Computed values

Task: estimate the r²SCAN+rVV10 result for wurtzite AlAs in P63mc.
Answer: shear modulus 43 GPa and Young's modulus 109 GPa
Measurements on AlAs (F-43m) find a shear modulus of 44 GPa and a Young's modulus of 116 GPa.

Task: estimate the r²SCAN+rVV10 result for Cs2NaTaTe4 in C2/c.
Answer: shear modulus 5 GPa and Young's modulus 12 GPa

Task: estimate the r2SCAN meta-GGA result for Hf32N32O15 in P1.
Answer: shear modulus 106 GPa and Young's modulus 276 GPa

Task: estimate the r²SCAN+rVV10 result for In4S6Se2Ti in R3m.
Answer: shear modulus 22 GPa and Young's modulus 59 GPa

Task: estimate the r2SCAN meta-GGA result for SbSeTa8 in P4_2/mmc.
Answer: shear modulus 91 GPa and Young's modulus 236 GPa

Q: What does r2SCAN meta-GGA give for Ag13Zn2 in P-1?
A: The shear modulus is 20 GPa and the Young's modulus is 56 GPa.

Task: estimate the GGA-PBEsol result for Al2BaLa9N8 in P4mm.
Answer: shear modulus 45 GPa and Young's modulus 115 GPa

Q: What does r2SCAN meta-GGA give for AgO6TaTe in P312?
A: The shear modulus is 24 GPa and the Young's modulus is 66 GPa.